rock-salt HfN, neutral nitrogen vacancy, N-rich limit, 32-atom supercell by SevenNet-l3i5 (machine-learned potential) → defect formation energy 2.93 eV
Fe2VN3 (P3m1), neutral C interstitial, 24-atom cell, from the pure elements by MACE-MPA-0 (machine-learned potential) → defect formation energy 1.78 eV
Na3ZrF8 (Cmcm), neutral Zr-on-Na antisite (site 2 of 2), 24-atom cell, from the pure elements by r2SCAN meta-GGA (remark: doubtful: it includes the strain energy of another functional's geometry) → defect formation energy -8.01 eV
hafnium zirconium niobium nitride Hf2Zr2NbN5 (R3m), neutral nitrogen vacancy (next to 3 Nb and 3 Zr), 40-atom supercell, elemental reference states by r2SCAN meta-GGA → defect formation energy 2.48 eV
Mg7La (P4/mmm), neutral Mg interstitial, under +2% of biaxial strain in the (001) plane, 64-atom cell, La-rich by DFT (PBE) (remark: doubtful: it includes the strain energy of another functional's geometry) → defect formation energy 2.34 eV
rhombohedral LaOF (R-3m), neutral fluorine vacancy, 24-atom supercell, elemental reference states by r²SCAN+rVV10 → defect formation energy 6.77 eV
scandium aluminum oxide ScAlO3 (R-3), neutral oxygen vacancy, 40-atom supercell, elemental reference states by MACE-MPA-0 (machine-learned potential) → defect formation energy 6.39 eV
ordered ZrGe0.5Si0.5O4 (I-4), neutral oxygen vacancy (next to 1 Ge), 24-atom supercell, elemental reference states by SevenNet-l3i5+D3(BJ) (machine-learned potential) → defect formation energy 3.88 eV